Simulation summary

With HSE06, we obtain for PdBa2Te [#166] a mass density of 5.348 g/cm3, a mean distance to the closest neighbouring atom of 3.373 Å, an a-axis lattice constant of 4.799 Å, a c-axis length of 23.75 Å and a ⟨dNN⟩ (Te site, 6-fold coordination) of 3.474 Å.
With r²SCAN, we obtain for La6AsP4Bi [C2/m] a mass density of 5.801 g/cm3, a mean distance to the closest neighbouring atom of 3.015 Å, an a-axis lattice constant of 7.586 Å, a cell length b of 13.13 Å, a c-axis length of 7.577 Å and a β angle of the conventional unit cell of 109.7 deg.
Calculations on Rh (+2% uniaxial strain parallel to [110]) with r²SCAN yield a mass density of 12.33 g/cm3, a mean distance to the closest neighbouring atom of 2.683 Å, a minimum distance from Rh to its nearest neighbors of 2.683 Å, a maximum first-shell bond length around rhodium of 2.740 Å and an average lateral strain of -0.478 %. Measurements on unstrained Rh (Fm-3m) find a density of 12.41 g/cm³ (at STP).
Calculations on Y3Pt4As4 [Immm] with r²SCAN yield a mass density of 10.31 g/cm3, a mean distance to the closest neighbouring atom of 2.587 Å, an a-axis lattice constant of 4.025 Å, a cell length b of 4.294 Å, a c-axis length of 25.10 Å and an average distance from the Pt site to its first coordination shell of 2.515 Å.
Calculations on InB2As3 [P63mc] with r²SCAN yield a mass density of 5.445 g/cm3, a mean distance to the closest neighbouring atom of 2.165 Å, an a-axis lattice constant of 3.276 Å, a c-axis length of 23.70 Å and a ⟨dNN⟩ (In site, 4-fold coordination) of 3.159 Å.
With r²SCAN, we obtain for CaScAl4 [Pmma] a mass density of 2.744 g/cm3, a mean distance to the closest neighbouring atom of 2.842 Å, an a-axis lattice constant of 5.444 Å, a cell length b of 5.535 Å, a c-axis length of 7.751 Å and a ⟨dNN⟩ (Ca site, 16-fold coordination) of 3.281 Å.
With r²SCAN, we obtain for Mo4GeC2As [#187] a mass density of 8.637 g/cm3, a mean distance to the closest neighbouring atom of 2.272 Å, an a-axis lattice constant of 3.181 Å, a c-axis length of 12.18 Å and a ⟨dNN⟩ (Mo site, 3-fold coordination) of 2.135 Å.
Calculations on metacinnabar (HgS) ((001) plane strained biaxially by -0.75%) with r²SCAN yield a mass density of 7.405 g/cm3, a mean distance to the closest neighbouring atom of 2.569 Å, a minimum distance from Hg to its nearest neighbors of 2.569 Å, a maximum first-shell bond length around mercury of 2.569 Å and a (001) out-of-plane strain of 1.169 %. In experiments on unstrained HgS (zincblende, F-43m), the density is 7.7 g/cm³ (300 K).
With r²SCAN, we obtain for Cu4MoTi5 [#123] a mass density of 6.662 g/cm3, a mean distance to the closest neighbouring atom of 2.669 Å, an a-axis lattice constant of 3.125 Å, a c-axis length of 15.05 Å and a ⟨dNN⟩ (Cu site, 8-fold coordination) of 2.674 Å.
With HSE06, we obtain for Y3O4At [#123] a mass density of 6.104 g/cm3, a mean distance to the closest neighbouring atom of 2.386 Å, an a-axis lattice constant of 3.949 Å, a c-axis length of 9.434 Å and an average distance from the Y site to its first coordination shell of 2.280 Å.
With PBEsol, we obtain for Ni5PtCoPd3 [#6] a mass density of 11.73 g/cm3, a mean distance to the closest neighbouring atom of 2.514 Å, an a-axis lattice constant of 6.344 Å, a cell length b of 2.635 Å, a c-axis length of 7.550 Å and a β angle of the conventional unit cell of 103.5 deg.
With r²SCAN, we obtain for Cd8SeS3Te4 [#5] a mass density of 5.402 g/cm3, a mean distance to the closest neighbouring atom of 2.636 Å, an a-axis lattice constant of 8.841 Å, a cell length b of 12.46 Å, a c-axis length of 8.843 Å and a β angle of the conventional unit cell of 90.01 deg.